Computed values

Task: estimate the PET-OMAD-S+D3(BJ) (machine-learned potential) result for the (100) surface of CdHg2SeTe2 (space group Cmc21) (6.7 Å film).
Answer: surface formation energy 0.37 J/m^2